trigonal Ti3CrC2N2 [P3m1], on the lattice of CrMo3C2N2; TASK; calculated band gap: 0.00 eV
trigonal Pt3V2S6Se4 [P3m1]; HSE06+D3(BJ); net magnetic moment: 0.14 μB per atom